DFT results

With HSE06, we obtain for monoclinic P21/c Hf0.5Zr0.5O2 with 6.25% Sn substitution on the cation sublattice and 1.56% uncompensated vacancies on the O sublattice (σ = 0, single SQS configuration, Hf15Zr15Sn2O63) (remark: not checked against measurements) a theoretical bandgap (counting any defect levels) of 3.5 eV.
Calculations on orthorhombic antipolar ZrO2 (space group No. 61, Pbca) containing cerium on 6.25% of its cation sites (+1% biaxial strain relative to the polar phase's (001) plane, lowest-energy orientation for this phase, one Zr30Ce2O64 SQS cell) with r²SCAN (remark: not checked against measurements) yield a theoretical bandgap (counting any defect levels) of 2.4 eV.
With LDA, we obtain for the Ruddlesden-Popper phase Sr4Ti3O10 ((001) film at +2% biaxial strain, space group Aea2) (remark: not checked against measurements) a theoretical bandgap of 2.0 eV.
Calculations on rutile TiO2 with 2 Ti replaced by Ga and 1 oxygen vacancy in a supercell of 8 formula units (coherent epitaxial (101) film on SnO2, most stable of the arrangements tested, P1 structure) with DD-PBE0 on r2SCAN+rVV10 geometries (remark: not checked against measurements; for one orientation of the dopants) yield a theoretical bandgap of 3.8 eV.
With HSE06 on r2SCAN+rVV10 geometries, we obtain for HfO2:(Gd,F) in the polar Pca2₁ phase, 3.12% cation-site Gd and 1.56% anion-site F (zero external stress, single Hf31GdO63F SQS cell, lowest-lying free (unconstrained) switching path found, 32-f.u. cell) (remark: 4f levels left out) a theoretical bandgap (at the transition state) of 6.2 eV.
With r2SCAN+rVV10, we obtain for anatase TiO2 co-doped with 1 Ba on Ti and 2 F on O sites per 16 formula units (energetically most favorable arrangement found, stress-free cell (P-4m2)) (remark: not checked against measurements) a theoretical bandgap of 2.5 eV.
Calculations on orthorhombic Hf0.5Zr0.5O2 (space group Pbca, antipolar) (-2% biaxial strain relative to the polar phase's (111) plane, lowest-energy orientation for this phase, one Hf16Zr16O64 SQS cell) with HSE06 on r2SCAN+rVV10 geometries (remark: not checked against measurements) yield a theoretical bandgap of 5.7 eV.
With HSE06, we obtain for the polar Pca2₁ phase of Hf0.5Zr0.5O2 with 6.25 cat.% Al and 3.12 cat.% W (σ = 0, single SQS configuration, Zr15Hf14Al2WO64) (remark: not checked against measurements) a theoretical bandgap (counting any defect levels) of 4.2 eV.
Calculations on HfO2 with molybdenum on 12.5% of its cation sites and charge-compensating vacancies on 6.25% of its cation sites, in the polar orthorhombic Pca2_1 phase (σ = 0, single SQS configuration, Hf26Mo4O64) with HSE06 on r2SCAN+rVV10 geometries (remark: not checked against measurements) yield a theoretical bandgap (counting any defect levels) of 3.5 eV.
Calculations on polar orthorhombic (Pca21) ZrO2 with In on 6.25% of the cation sites and Ta on 6.25% of the cation sites (stress-free, one quasi-random Zr28In2Ta2O64 cell) with r2SCAN+rVV10 (remark: not checked against measurements) yield a theoretical bandgap (counting any defect levels) of 4.2 eV.
With HSE06, we obtain for polar orthorhombic (Pca21) HfO2 with Lu on 3.12% of the cation sites and Nb on 3.12% of the cation sites (stress-free, one quasi-random Hf30LuNbO64 cell) (remark: not checked against measurements) a theoretical bandgap (counting any defect levels) of 4.8 eV.
With r2SCAN+rVV10, we obtain for rutile TiO2–SnO2 with (100) superlattice ordering (P2 phase, 1/3 stacking of cation planes, no applied stress) (remark: not checked against measurements) a theoretical bandgap of 2.4 eV.
Calculations on Zn/Zr co-substituted AlN in the layered hexagonal phase, kept flat, with cation-site fractions of 12.5% and 12.5%, respectively (σ = 0, single SQS configuration, Al36Zn6Zr6N48) with HSE06 on r2SCAN+rVV10 geometries (remark: this method missed its lab check) yield a theoretical bandgap (counting any defect levels) of 2.1 eV.
Calculations on Zn and Si co-doped wurtzite AlN (8.33% and 8.33% of cation sites, respectively) (film orientation (0001), biaxial strain -2%, one Al40Zn4Si4N48 SQS, switching path: uniform, via layered hexagonal) with HSE06 on r2SCAN+rVV10 geometries yield a theoretical bandgap (at the transition state) of 4.5 eV.
Calculations on t-HfO2:Ba (P42/nmc) with 3.12% Ba on the cation sublattice and 1.56% charge-compensating V_O on the O sublattice (σ = 0, single SQS configuration, Hf31BaO63) with HSE06 on r2SCAN+rVV10 geometries (remark: not checked against measurements; the tetragonal cell is distorted, and is tetragonal only on average) yield a theoretical bandgap (counting any defect levels) of 6.0 eV.
Calculations on an antiparallel bilayer of GaS in AbbA BaaB stacking (bottom-up stacking notation, uppercase anions) with rev-vdW-DF2 with spin-orbit coupling (remark: not checked against measurements) yield a theoretical bandgap of 2.1 eV.
With HSE06 on r2SCAN+rVV10 geometries, we obtain for Ca and Hf co-doped wurtzite GaN (12.5% and 12.5% of cation sites, respectively) (zero external stress, single Ga36Ca6Hf6N48 SQS cell, lowest-lying free (unconstrained) switching path found, 48-f.u. cell) a theoretical bandgap (at the transition state) of 2.4 eV.
Calculations on rutile TiO2 with 2 Ti replaced by La and 1 oxygen vacancy in a supercell of 8 formula units (lowest-energy config. found, (110) film, ε_biaxial = +2%, SG P1) with DD-PBE0 on r2SCAN+rVV10 geometries (remark: not checked against measurements; the rutile cell is partly reconstructed; for one orientation of the dopants) yield a theoretical bandgap of 4.4 eV.
With r2SCAN+rVV10, we obtain for t-Hf0.5Zr0.5O2:Y (P42/nmc) with 6.25% Y on the cation sublattice and 1.56% charge-compensating V_O on the O sublattice (-1% biaxial strain relative to the polar phase's (111) plane, lowest-energy orientation for this phase, one Hf15Zr15Y2O63 SQS cell) (remark: not checked against measurements) a theoretical bandgap (counting any defect levels) of 4.7 eV.
Calculations on polar orthorhombic (Pca21) ZrO2 with Er on 6.25% of the cation sites and compensating vacancies on 1.56% of the O sites ((111) film at -2% biaxial strain, one quasi-random Zr30Er2O63 cell) with LDA (remark: not checked against measurements; 4f levels left out) yield a theoretical bandgap (counting any defect levels) of 3.3 eV.
Calculations on wz-AlN with a cation-site La concentration of 8.33% (σ = 0, single SQS configuration, Al44La4N48) with HSE06 (remark: this method missed its lab check) yield a theoretical bandgap (counting any defect levels) of 4.2 eV.
With HSE06 on r2SCAN+rVV10 geometries, we obtain for layered hexagonal (held flat) Al0.75Sc0.25N with Y on 16.7% of the cation sites (clamped to the wurtzite phase's (0001) plane at +3% biaxial strain, one quasi-random Al28Sc12Y8N48 cell) (remark: this method missed its lab check) a theoretical bandgap (counting any defect levels) of 2.4 eV.
With LDA, we obtain for w-Al0.83Sc0.17N with 6.25% O on the anion sublattice and 2.08% compensating vacancies on the cation sublattice (σ = 0, single SQS configuration, Al39Sc8N45O3) (remark: the same calculation in HSE06 missed its lab check) a theoretical bandgap (counting any defect levels) of 3.5 eV.
Calculations on tetragonal (P42/nmc) HfO2 with Y on 6.25% of the cation sites and compensating vacancies on 1.56% of the O sites (clamped to the polar phase's (111) plane at -1% biaxial strain, in its own lowest orientation, one quasi-random Hf30Y2O63 cell) with HSE06 on r2SCAN+rVV10 geometries (remark: not checked against measurements; the tetragonal cell is distorted, and is tetragonal only on average) yield a theoretical bandgap (counting any defect levels) of 6.2 eV.
With r2SCAN+rVV10, we obtain for the WSSe/MoSe2 heterobilayer with AbA CbC stacking (top layer Se-W-S from the bottom up) (bottom-up stacking notation, uppercase anions, strained into a commensurate 1×1 cell) (remark: not checked against measurements) a theoretical bandgap of 1.3 eV.
Calculations on Hf0.5Zr0.5O2:(Gd,F) in the polar Pca2₁ phase, 6.25% cation-site Gd and 3.12% anion-site F (cell relaxed to zero stress, single Hf15Zr15Gd2O62F2 SQS, all units switched together via the tetragonal structure) with HSE06 on r2SCAN+rVV10 geometries (remark: 4f levels left out) yield a theoretical bandgap (at the transition state) of 6.0 eV.
Calculations on planar-constrained hexagonal h-AlN with 20.8% of the cations replaced by Sc (σ = 0, single SQS configuration, Al38Sc10N48) with r2SCAN+rVV10 (remark: the same calculation in HSE06 missed its lab check) yield a theoretical bandgap (counting any defect levels) of 2.5 eV.
Calculations on rock salt-type AlN:Ca,V (33.3% Ca, 16.7% V, relative to all cations) (σ = 0, single SQS configuration, Al24Ca16V8N48) with HSE06 on r2SCAN+rVV10 geometries (remark: this method missed its lab check) yield a theoretical bandgap (counting any defect levels) of 2.2 eV.
With HSE06 on r2SCAN+rVV10 geometries, we obtain for Sc-doped wurtzite GaN with Sc on 50% of cation sites, confined to alternate (0001) planes (variable-cell relaxation to zero stress, Ga24Sc24N48 supercell) (remark: this method missed its lab check) a theoretical bandgap (counting any defect levels) of 3.5 eV.
Calculations on polar orthorhombic (Pca21) Hf0.5Zr0.5O2 with Sm on 12.5% of the cation sites and compensating vacancies on 3.12% of the O sites (stress-free, one quasi-random Hf14Zr14Sm4O62 cell) with LDA (remark: not checked against measurements; the polar phase is strongly distorted; 4f levels left out) yield a theoretical bandgap (counting any defect levels) of 3.6 eV.
Calculations on wz-AlN with a cation-site Sc concentration of 50% (film orientation (0001), biaxial strain -2%, one Al24Sc24N48 SQS, switching path: uniform, via layered hexagonal) with HSE06 on r2SCAN+rVV10 geometries yield a theoretical bandgap (at the transition state) of 2.0 eV.
With r2SCAN+rVV10, we obtain for wz-Al0.75Sc0.25N with a cation-site Y concentration of 8.33% ((0001) film, -3% epitaxial strain, one Al32Sc12Y4N48 SQS supercell) (remark: the same calculation in HSE06 missed its lab check) a theoretical bandgap (counting any defect levels) of 3.7 eV.